Simulation summary

FePd₄ (I4/m) by r2SCAN -> CIE 1976 lightness 87, CIELAB a* 0.00, CIELAB b* 3, colour coordinate C* (CIELAB) 3
LaNi₄ZnGa₂ (R3̄m) by r2SCAN -> CIE 1976 lightness 82, CIELAB a* 0.00, CIELAB b* 9, colour coordinate C* (CIELAB) 9
SrSnS₂F (P4/nmm) by r2SCAN -> CIE 1976 lightness 51, CIELAB a* 15, CIELAB b* -4, colour coordinate C* (CIELAB) 15
La₃Sb₂Se (P3̄m1) by r2SCAN+rVV10 -> CIE 1976 lightness 65, CIELAB a* 0.00, CIELAB b* 0.00, colour coordinate C* (CIELAB) 0.00
ScSi2 (C2/m) by r2SCAN -> CIE 1976 lightness 77, CIELAB a* -1, CIELAB b* 2, colour coordinate C* (CIELAB) 2
Sc₅N₄ (R3̄m) by r2SCAN -> CIE 1976 lightness 48, CIELAB a* 19, CIELAB b* -1, colour coordinate C* (CIELAB) 19
TiNb2Rh3 (Cmmm) by r2SCAN -> CIE 1976 lightness 80, CIELAB a* 0.00, CIELAB b* 1, colour coordinate C* (CIELAB) 1
Hf3Sn (Pm-3m) by r2SCAN -> CIE 1976 lightness 76, CIELAB a* 8, CIELAB b* 1, colour coordinate C* (CIELAB) 8
Ca3Pd4As4 (Pmmm) by r2SCAN -> CIE 1976 lightness 68, CIELAB a* -1, CIELAB b* 0.00, colour coordinate C* (CIELAB) 1
Hf₂TcRu (Fm3̄m) by r2SCAN -> CIE 1976 lightness 77, CIELAB a* -4, CIELAB b* 1, colour coordinate C* (CIELAB) 4
LiLaPdGe₂ (I4̄m2) by r2SCAN -> CIE 1976 lightness 71, CIELAB a* 1, CIELAB b* 0.00, colour coordinate C* (CIELAB) 1
ErCo2Ge2 (I4/mmm) by r2SCAN -> CIE 1976 lightness 71, CIELAB a* 3, CIELAB b* -1, colour coordinate C* (CIELAB) 3
YGa₂Sn (P4/mmm) by r2SCAN -> CIE 1976 lightness 88, CIELAB a* -2, CIELAB b* 1, colour coordinate C* (CIELAB) 2
Ni₂HfSn (P6₃/mmc) by r2SCAN -> CIE 1976 lightness 73, CIELAB a* 1, CIELAB b* 0.00, colour coordinate C* (CIELAB) 1
Y₅Rh₆In (Immm) by r2SCAN -> CIE 1976 lightness 72, CIELAB a* 5, CIELAB b* 11, colour coordinate C* (CIELAB) 12
Sr₃Al₂Ge₄ (C2/m) by r2SCAN -> CIE 1976 lightness 69, CIELAB a* 0.00, CIELAB b* -4, colour coordinate C* (CIELAB) 4